When hexagonal HfSiC₂ [P6₃mc, #186] is calculated with PET-MAD-S 1.6 (machine-learned potential), the lowest zone-center optical phonon frequency (negative if imaginary) is 63.27 1/cm.
When hexagonal CoPd [P6̄m2, #187] is calculated with DFT (PBEsol), the lowest zone-center optical phonon frequency (negative if imaginary) is 143.3 1/cm.
When hcp Pd [P6₃/mmc, #194] (+2% biaxial (101̄0) strain at constant perpendicular cell length) is calculated with EAM (force field), the lowest zone-center optical phonon frequency (negative if imaginary) is 62.22 1/cm.
When hexagonal Al₂SeS [P6̄m2, #187] is calculated with vdW-DF, the lowest zone-center optical phonon frequency (negative if imaginary) is 30.50 1/cm.
When trigonal Sn₅Si₃ [P3m1, #156] is calculated with GFN1-xTB (tight binding), the lowest zone-center optical phonon frequency (negative if imaginary) is 12.27 1/cm.
We ran r2SCAN meta-GGA on L21 MnNi₂Ge and found that its lowest zone-center optical phonon frequency (negative if imaginary) is 147.9 1/cm.
When CuAu-ordered InGaSb₂ is calculated with DFT-LDA, the lowest zone-center optical phonon frequency (negative if imaginary) is 41.83 1/cm.
We ran PET-OMat-S (machine-learned potential) on cubic NiSi₂ [Fm3̄m, #225] (+2.4% uniaxial deformation along [001]) and found that its lowest zone-center optical phonon frequency (negative if imaginary) is 269.8 1/cm.